First-principles data

compound & symmetry & system & functional & remark & result & experiment \\
\hline
zinc-blende BeSe & F-43m & -1.5% uniaxial strain along [111] & r2SCAN & - & calculated band-gap energy 3.01 eV & unstrained BeSe (F-43m): band gap = 4.2 eV \\
tetragonal NbHf$_{2}$C$_{2}$N & #107 & - & PET-OMAD-S (machine-learned potential) & - & ΔE$_{f}$ -1.23 eV atom⁻¹ & - \\
cubic Ga$_{4}$NAs$_{3}$ & #215 & - & PET-OMAD-S (machine-learned potential) & - & modulus of rigidity (Hill average) 45.51 GPa; Hill-averaged Young's modulus 115.2 GPa; elastic stiffness c11 124.5 GPa; elastic stiffness c12 60.70 GPa; elastic stiffness c44 57.76 GPa; ν (Hill average) 0.266 & - \\
Y2B & R-3m & - & PBE & - & mean density of states in a window of roughly ±0.2 eV centred on E$_{F}$ 1.903 states/eV per atom; average Fermi velocity 1.626 10⁵ m/s & - \\
trigonal ZrHf$_{2}$C$_{3}$ & #164 & - & PBEsol & - & lattice parameter along the a axis 3.272 angstrom; unit-cell parameter c 8.014 angstrom; D$_{calc}$ 10.82 g/cm^3; mean nearest-neighbour distance 2.310 angstrom & - \\
cubic lithium antimonide & - & - & PBEsol & - & lattice parameter along the a axis 6.489 angstrom; D$_{calc}$ 3.465 g/cm^3; mean nearest-neighbour distance 2.810 angstrom & a = 6.572 Å (β, BiF3 type, low-temperature phase, below 923 K), density = 3.34 g/cm³ (β, BiF3 type, X-ray density) \\
half-Heusler lithium zinc arsenide & #216 & - & PBEsol & - & conduction-band effective mass 0.05 m_e & - \\
fcc potassium & - & - & PBEsol & - & bulk modulus K 4 GPa & K (phase not stated): bulk modulus = 3.2 GPa (measurement temperature between 1 and 300 K) \\
rhombohedral zinc silicon nitride & #166 & ε$_{biax}$ = +0.8% in the (0001) plane & LDA & - & hole eff. mass (directional harmonic avg.) 0.667 m_e & - \\
tetragonal Co$_{2}$AgTa & #123 & fixed TaRuCo$_{2}$ cell & PBEsol & doubtful & mean density of states in a window of roughly ±0.2 eV centred on E$_{F}$ 0.289 states/eV per atom & - \\
tetragonal Cu$_{2}$BeS$_{2}$ & #139 & - & PBEsol & - & calculated band-gap energy 0.00 eV & - \\
rhombohedral Al$_{2}$PAs & #160 & - & PET-OMAD-S (machine-learned potential) & - & modulus of rigidity (Hill average) 38.70 GPa; Hill-averaged Young's modulus 99.20 GPa; elastic stiffness c11 136.1 GPa; elastic stiffness c12 50.92 GPa; elastic stiffness c13 41.28 GPa; elastic stiffness c33 142.4 GPa & - \\
trigonal AlBaGeH & #156 & ε$_{biax}$ = +2% in the (0001) plane & r2SCAN & - & hole eff. mass (directional harmonic avg.) 0.682 m_e; strain energy per atom 7.054 meV/atom; mean in-plane stress σ$_{∥}$ (positive = tensile) 2.590 GPa & - \\
hexagonal GeSiC$_{2}$ & #187 & - & LDA & doubtful & hole eff. mass (directional harmonic avg.) 0.479 m_e & - \\
Ba & Im-3m & at 4.5 GPa & PBEsol & - & bulk modulus K 20 GPa & Ba (Im-3m) at ambient pressure: bulk modulus = 9.81 GPa \\
cubic NiCl & #225 & - & r2SCAN & - & calculated band-gap energy 0.00 eV & - \\
cubic PbSn$_{3}$Te$_{4}$ & #221 & - & PBEsol & - & D$_{calc}$ 7.085 g/cm^3; mean nearest-neighbour distance 3.157 angstrom; lattice parameter along the a axis 6.313 angstrom; mean bond length at the Pb site for 6-fold coordination 3.157 angstrom; mean bond length at the Sn site for 6-fold coordination 3.157 angstrom & - \\
rhombohedral AlBP$_{2}$ & #160 & - & PBEsol & - & calculated band-gap energy 0.35 eV & - \\
cubic WIn$_{3}$ & #225 & - & PBE & doubtful: it includes the strain energy of another functional's geometry & enthalpy of mixing ΔH$_{mix}$ with respect to pure Im-3m tungsten and Im-3m indium 948.6 meV/atom & - \\
L12 scandium trialuminide & - & pressurized to 15 GPa & PET-OMAD-S (machine-learned potential) & without LO-TO splitting & ω$_{max}$(Γ) 410 cm⁻¹ & - \\
orthorhombic PdLi$_{2}$O$_{2}$ & #71 & -2.25% [010] uniaxial strain, lateral dimensions fixed & PBEsol & doubtful & hole eff. mass (directional harmonic avg.) 2.268 m_e & - \\
cubic magnesium silicide & #225 & ε$_{biax}$ = -0.75% in the (001) plane & LDA & - & strain energy per atom 1.225 meV/atom; mean in-plane stress σ$_{∥}$ (positive = tensile) -1.077 GPa & - \\
wurtzite boron phosphide & #186 & pressurized to 2 GPa & PBE+D3 & - & conduction-band effective mass 0.35 m_e & BP (zincblende, F-43m) at ambient pressure: electron mass = 0.67 m_e (300 K) \\
Sc3InC & Pm-3m & on the lattice of Ti3InC & rev-vdW-DF2 & - & modulus of rigidity (Hill average) 131.5 GPa; Hill-averaged Young's modulus 327.0 GPa; elastic stiffness c11 423.5 GPa; elastic stiffness c12 107.3 GPa; elastic stiffness c44 116.2 GPa; ν (Hill average) 0.244 & - \\
rhombohedral AlGaN$_{2}$ & #160 & - & PBE0@PBE & - & calculated band-gap energy 4.67 eV & - \\
Ag & Im-3m & - & PBE & doubtful & mean density of states in a window of roughly ±0.2 eV centred on E$_{F}$ 0.284 states/eV per atom & - \\
tetragonal BGaP$_{2}$ & #115 & - & HSE06@PBE & - & calculated minimum direct energy gap 1.423 eV & - \\
α-hafnium & - & - & PBEsol & - & (ρλ)_ab 15.09 10⁻¹⁶ Ω m²; ρ$_{0λ}$ along c 11.28 10⁻¹⁶ Ω m² & - \\
TaVN2 & Pmm2 & - & PET-OMat-S (machine-learned potential) & - & average volume per atom 9.8 Å³ per atom & - \\
ilmenite magnesium metastannate & - & - & PBEsol & - & conduction-band effective mass 0.29 m_e & - \\
hexagonal Ag$_{5}$Sr & #191 & - & PBEsol & - & lattice parameter along the a axis 5.620 angstrom; unit-cell parameter c 4.573 angstrom; D$_{calc}$ 8.323 g/cm^3; mean nearest-neighbour distance 2.877 angstrom & a = 5.675, c = 4.619 Å (CaCu5 type), density = 8.16 g/cm³ (hexagonal) \\
tetragonal BeLiSb & #129 & - & PBEsol & without LO-TO splitting & ω$_{max}$(Γ) 491 cm⁻¹ & - \\